According to HSE, the (110) surface of MoGaO4 (space group I41md) (4.6 Å film) has an ionisation energy of 5.85 eV.
According to GGA-PBEsol, Sc2NiAg (space group P4/mmm) (remark: without LO-TO splitting) has a maximum zone-center phonon frequency (no LO-TO splitting) of 253 1/cm.
According to GGA-PBEsol, the (0001) BaPb3 surface (space group R-3m) (22.9 Å film) has a surface energy γ of 0.45 J m-2.
According to PBEsol+D3(BJ), a neutral P vacancy (V_P) (next to 3 Al and 1 Ga) in InGa2Al3P6 (space group P3m1) (48-atom cell, from the pure elements) (remark: doubtful: it includes the strain energy of another functional's geometry) has an E_f of 4.06 eV.
At the PBE0-1/3 level, P8Se11S (space group P1) shows a calculated bandgap of 4.02 eV.
According to r²SCAN, a N-for-O substitution (N_O) (site 6 of 7) in PbZr3O7 (space group P21/m) (1 in 28) has a unit-cell parameter a of 7.013 Å, a b lattice parameter of 4.004 Å, a c-axis length of 11.63 Å, an average bond length at the dopant site (4 nearest neighbors) of 2.163 Å and an atomic volume change ΔΩ/Ω0 of -0.671 %.
According to GGA-PBEsol, a neutral Cu vacancy (V_Cu) in ScCu2Al3 (space group P6/mmm) (36-atom cell, from the pure elements) has an E_f of 0.77 eV.
At the GGA-PBEsol level, the (100) SrNiGe2 surface (space group Cmmm) (6.2 Å film) shows an E_vac − EF of 3.73 eV.